Computed values

When nitrogen-site oxygen (next to 2 Hf and 4 Ti) in Hf1 N6 Ti5 (space group P-1) (substitution level 1/12) is calculated with DFT (r2SCAN) (remark: doubtful: it includes the strain energy of another functional's geometry), the substitution energy is -1.51 eV.